When trigonal BaMg2Sb2 in P-3m1 is calculated with r2SCAN+rVV10, the heavier-carrier mean m* is 0.48 m₀.
When tetragonal LiSr2SbO in P4/mmm is calculated with r²SCAN, the heavier-carrier mean m* is 0.19 m₀.